Formula; Symmetry; System; Method; Remark; Segregation energy (on the site nearest the fault plane, negative if bound, from the side of the polar fault on which the guest's energy is lower) [eV]; Segregation energy (on the lowest site near the fault, negative if bound, from the side of the polar fault on which the guest's energy is lower) [eV]
AlN; P63mc; Zr replacing Al at the I_2 fault, (0001) plane,, charge +1; DFT-r2SCAN; not checked against measurements; 0.378; 0.013